According to rev-vdW-DF2//r2SCAN+rVV10, bis(ethylcyclopentadienyl)ruthenium adsorbed on a full inhibitor layer of 3-hexyne (bound by hexyne + H* → C6H11*; 3.1 per nm²), less one molecule per cell, on TiN(111) with a full monolayer of O at the next-layer N lattice sites and 1/3 ML H bonded to O (supercell area of 1.62 nm²) (remark: not checked against measurements) has a molecular adsorption energy, E(surface + molecule) − E(surface) − E(molecule) of -0.50 eV. According to rev-vdW-DF2//r2SCAN+rVV10, TiI4 adsorbed on a full inhibitor layer of (dimethylamino)trimethylsilane (bound by SiMe3(NMe2) + H* → SiC3H9* + C2H7N; 2.8 per nm²) on non-crystalline SiO2 with 4.1 surface OH groups per square nanometer (supercell area of 1.45 nm²) (remark: not checked against measurements; one patch of a glass that a learned potential made; the slab has a lower form) has a molecular adsorption energy, E(surface + molecule) − E(surface) − E(molecule) of -0.42 eV. According to optB88-vdW//r2SCAN+rVV10, tris(tert-butoxy)(hydroxy)silane adsorbed on a full inhibitor layer of aniline (bound by aniline → C6H6N* + ½ H2; 1.9 per nm²) on clean Ru(0001) surface (supercell area of 1.57 nm²) (remark: not checked against measurements) has a molecular adsorption energy, E(surface + molecule) − E(surface) − E(molecule) of -1.72 eV. At the optB88-vdW//r2SCAN+rVV10 level, H2 adsorbed on amorphous HfO2 with 6.7 OH per nm², carrying the product of O-H* + Mo(NMe2)4 → O-Mo(NMe2)3* + HNMe2 (1.19 nm² cell) (remark: not checked against measurements; one patch of a glass that a learned potential made; the precursor's own reaction is doubtful) shows a molecular adsorption energy, E(surface + molecule) − E(surface) − E(molecule) of -0.12 eV. According to r2SCAN+rVV10, SiH3(NSi2H6) adsorbed on a full inhibitor layer of aniline (bound by aniline → C6H6N* + ½ H2; 2.7 per nm²), less one molecule per cell, on clean W(110) surface (supercell area of 1.48 nm²) (remark: not checked against measurements) has a molecular adsorption energy, E(surface + molecule) − E(surface) − E(molecule) of -3.78 eV. According to r2SCAN+rVV10, tetraisopropoxohafnium adsorbed on a full inhibitor layer of acetic acid (bound by AcOH → C2H3O2* + ½ H2; 6.7 per nm²), less one molecule per cell, on bare Cu(111) (1.48 nm² cell) (remark: not checked against measurements) has a molecular adsorption energy, E(surface + molecule) − E(surface) − E(molecule) of -0.90 eV.